AlGaB₂N₄ (Amm2, orthorhombic), -2.25% equibiaxial strain in (001) by r²SCAN -> distance from Ga to its farthest first-shell neighbor 1.879 Å, out-of-plane strain normal to (001) 1.447 %
Ga₃InSbAs₃ (Amm2, orthorhombic), P = 0.5 GPa by r²SCAN -> distance from Ga to its farthest first-shell neighbor 2.639 Å, relative change in volume ΔV/V_0 -0.777 %